First-principles data

ordered Ru2Si0.25Ge0.75 (space group Pm) by DFT-r2SCAN => mean distance from Si to its 10 nearest neighbours 2.604 Å, mean distance from Ge to its 10 nearest neighbours 2.627 Å
LiAlSe2 (lithium aluminum selenide) (space group I-42d), (110) face, 4.1 Å thick film by TM => ionization energy 6.31 eV
Zr6NO (space group P-31c), neutral zirconium-site vacancy (VZr), calculated in a cell of 32 atoms by DFT-r2SCAN => density of states within about 0.4 eV of the Fermi level 0.709 states/eV per atom
MgYTl (space group P-62m), (10-10) surface, 19.4 Å film by DFT-r2SCAN => density of states within about 0.2 eV of the Fermi level 0.441 states/eV per atom